crystal & system & functional & remark & core-level N 1s binding energy (from the vacuum level of the adsorbate-free surface, calibrated to one measured line) [eV] & core-level N 1s binding-energy shift (relative to the substrate's own line) [eV] & initial-state part of the N 1s shift (relative to the substrate's own line) [eV] & final-state (screening) part of the N 1s shift (relative to the substrate's own line) [eV] \\
\hline
amorphous Si3N4 with 4.3 NH2 and 4.3 NH per nm² & surface N atom (bonded to 2 H and Si, and to B of the adsorbate; 0.9 Å below the adsorbate-free surface's top heavy atom) beside reacted B2H6 (rearranged), coverage 0.86 per nm² & r²SCAN ΔSCF on r²SCAN+rVV10 geometries & its lab check passed, but had no case like this; one small patch, and a learned potential made the glass; the surface is metastable, as it has a lower form; other products may be lower & 404.04 & 3.02 & 2.24 & 0.78 \\